Simulation summary

crystal, space group, experiment, functional, result
LiMgSeI, R3m, -, r2SCAN+rVV10 shifted to the HSE06 gap, index of refraction at 589 nm for light polarized perpendicular to the c-axis 2.04; refractive index n in the crystallographic c direction at λ = 589 nm 2.02
LuOI, "P4/nmm, No. 129", -, r2SCAN shifted to the HSE06 gap + SOC, index of refraction at 589 nm for light polarized perpendicular to the c-axis 2.29; refractive index n in the crystallographic c direction at λ = 589 nm 2.13
Sc2SrSe4, "Cmcm, No. 63", -, r2SCAN+rVV10 shifted to the HSE06 gap, refractive index at 589 nm for light polarized along a 3.11; index of refraction along b at a wavelength of 589 nm 3.05; refractive index n in the crystallographic c direction at λ = 589 nm 3.06
C20H14F2N2, P21/c, -, r2SCAN+rVV10 shifted to the HSE06 gap, n(589 nm) at 3° from the a axis 1.61; index of refraction along b at a wavelength of 589 nm 1.90; n(589 nm) nearly ⊥ ab 3.26
Tl2TeF, C2/m, -, r2SCAN+rVV10 shifted to the HSE06 gap, refractive index at 589 nm at 36° to the c axis 3.09; n(589 nm) at 37° from the a axis 3.50; index of refraction along b at a wavelength of 589 nm 3.70
IrAuSe2, "R-3m, No. 166", -, r2SCAN shifted to the HSE06 gap, index of refraction at 589 nm for light polarized perpendicular to the c-axis 3.68; refractive index n in the crystallographic c direction at λ = 589 nm 4.49
CaGa2Br4, C2/m, -, r2SCAN+rVV10 shifted to the HSE06 gap, refractive index n in the crystallographic c direction at λ = 589 nm 2.23; index of refraction along b at a wavelength of 589 nm 2.25; refractive index along a* (λ = 589 nm) 2.57
C18H14MnN8O4, "P-1, No. 2", -, r2SCAN+rVV10 shifted to the HSE06 gap, n(589 nm) at 42° from the a axis 1.46; refractive index at 589 nm at 51° to the c axis 1.85; refractive index at 589 nm in a direction 48° from the b axis 1.89
ZnAgK2Cl5, "Cmc2_1, No. 36", -, r2SCAN+rVV10 shifted to the HSE06 gap, refractive index at 589 nm for light polarized along a 1.76; index of refraction along b at a wavelength of 589 nm 1.74; refractive index n in the crystallographic c direction at λ = 589 nm 1.74
PuAgLiF6, "P-31c, No. 163", -, r2SCAN shifted to the HSE06 gap, index of refraction at 589 nm for light polarized perpendicular to the c-axis 1.65; refractive index n in the crystallographic c direction at λ = 589 nm 1.61
La2PH2I, P-3m1, -, r2SCAN shifted to the HSE06 gap, index of refraction at 589 nm for light polarized perpendicular to the c-axis 3.19; refractive index n in the crystallographic c direction at λ = 589 nm 3.24
ReF7, P-1, -, r2SCAN+rVV10 shifted to the HSE06 gap, n(589 nm) at 25° from the a axis 1.77; refractive index at 589 nm at 31° to the c axis 1.81; refractive index at 589 nm in a direction 25° from the b axis 1.82
TiCrAgS4, "I2_12_12_1, No. 24", -, r2SCAN shifted to the HSE06 gap, refractive index at 589 nm for light polarized along a 3.22; index of refraction along b at a wavelength of 589 nm 3.12; refractive index n in the crystallographic c direction at λ = 589 nm 3.36
Au2NiF8, "C2, No. 5", -, r2SCAN+U+rVV10 shifted to the HSE06 gap, refractive index at 589 nm normal to the ab plane 1.56; index of refraction along b at a wavelength of 589 nm 1.85; refractive index at 589 nm for light polarized along a 1.89
AgFe2F8, C2/m, -, r2SCAN+U shifted to the HSE06 gap, index of refraction along b at a wavelength of 589 nm 1.68; refractive index at 589 nm at 43° to the c axis 1.74; n(589 nm) at 33° from the a axis 1.97
(NH4)2FeCl5·H2O, "Pnma, No. 62", "refractive index 1.78 (at 589 nm), refractive index 1.78 (orthorhombic, at 589 nm, anisotropic crystal)", r2SCAN+U+rVV10 shifted to the HSE06 gap, refractive index at 589 nm for light polarized along a 1.84; index of refraction along b at a wavelength of 589 nm 1.86; refractive index n in the crystallographic c direction at λ = 589 nm 1.86
MgZn(SO4)2, P21/c, -, r2SCAN shifted to the HSE06 gap, index of refraction along b at a wavelength of 589 nm 1.63; refractive index at 589 nm for light polarized along a 1.64; refractive index at 589 nm normal to the ab plane 1.65
C13H8ClF2NO, "P-1, No. 2", -, r2SCAN+rVV10 shifted to the HSE06 gap, refractive index at 589 nm in a direction 35° from the b axis 1.54; n(589 nm) at 34° from the a axis 1.99; refractive index at 589 nm at 5° to the c axis 2.04
Ta2Ag2BaO7, "I4/mmm, No. 139", -, r2SCAN shifted to the HSE06 gap, index of refraction at 589 nm for light polarized perpendicular to the c-axis 2.20; refractive index n in the crystallographic c direction at λ = 589 nm 2.31
KLaMnTe3, Cmcm, -, r2SCAN+rVV10 shifted to the HSE06 gap, refractive index at 589 nm for light polarized along a 2.86; index of refraction along b at a wavelength of 589 nm 2.60; refractive index n in the crystallographic c direction at λ = 589 nm 2.90
monoclinic W2HoKO8, -, -, r2SCAN shifted to the HSE06 gap, refractive index at 589 nm at 65° to the c axis 2.07; n(589 nm) at 24° from the a axis 2.12; index of refraction along b at a wavelength of 589 nm 2.12
Sm4N2S3, C2/m, -, r2SCAN shifted to the HSE06 gap, refractive index at 589 nm at 51° to the c axis 2.56; n(589 nm) at 12° from the a axis 2.60; index of refraction along b at a wavelength of 589 nm 2.62
BaTeSe, C2, -, r2SCAN+rVV10 shifted to the HSE06 gap, refractive index at 589 nm for light polarized along a 3.63; index of refraction along b at a wavelength of 589 nm 2.39; refractive index at 589 nm normal to the ab plane 2.33
3R β-CuSCN, "R3m, No. 160", -, r2SCAN shifted to the HSE06 gap, index of refraction at 589 nm for light polarized perpendicular to the c-axis 1.97; refractive index n in the crystallographic c direction at λ = 589 nm 2.68